HISS predicts that C substituting for O close to the interface between amorphous Al2O3 and bixbyite In2O3(001) (6.2 Å from interface 1, on the bixbyite In2O3 side) (remark: one site in one model; a metastable level in HSE06; the defect moves or rebonds away from this site; a nearby site is lower; a lower state of another sort isn't counted; includes a wider rearrangement of the stack; an unsure charge correction; the same calculation in HSE06 missed its lab check) has a charge-transition level (+5/+4) above the valence band edge of bixbyite In2O3 of 2.14 eV.